| Crystal | Space group | Functional | Cell volume per atom [Å^3/atom] |
|---|---|---|---|
| Ag5Pt | No. 123 | r2SCAN | 16.8 |
| C6Si5Sn | No. 1 | HSE06 | 11.5 |